Simulation summary

When the reaction CH3CH2OH* → CH3CH2O* + H* on Ir(111) precovered with 2.5 Me-amd per nm² (1.61 nm² cell, Me-amd: N,N'-dimethylacetamidinate) is calculated with harmonic transition-state theory on rev-vdW-DF2 (remark: this method missed its lab check on clean surfaces' barriers), the log10(k_f/s⁻¹) at 200 °C is 6.9, the log10(k_f/s⁻¹) at 300 °C is 7.8, the log10(k_f/s⁻¹) at 400 °C is 8.5 and the log₁₀(k_−1/s⁻¹), reverse step, per site with θ = 1 for each reacting adsorbate, T = 300 °C is 8.7.
When Re on Ta's site in Ta5N6 (P63/mcm) (the lowest of the inequivalent sites) is calculated with r2SCAN, the Bader charge on Re is 1.23 e, the μ(Re) is 0 μ_B, the defect relaxation volume is 0.1 Å^3, the d_min(Re-N) is 2.18 Å and the d_min(Re-Ta) is 2.74 Å.
We ran HSE06 on r²SCAN geometries on an O atom (bonded to 2 In and 1 Zn at 1.94 to 2.04 Å) in amorphous indium zinc oxide with an atomic In:Zn ratio of 2:1 (non-defective cell, melt-quench realization 8) (remark: such values missed their lab check; a learned potential made the glass) and found that its ¹⁷O quadrupolar coupling constant C_Q is 5.66 MHz.
We ran PBEsol ΔSCF on r²SCAN geometries on Sc on Hf's site in HfSiO4 (I41/amd) (charge -1, atom: O with 1 Si at 1.61 Å, 1 Sc at 2.13 Å and 1 Hf at 2.21 Å, 2.1 Å from the defect) (remark: such values missed their lab check) and found that its O 1s core-level binding energy shift from the defect-free crystal is -0.66 eV.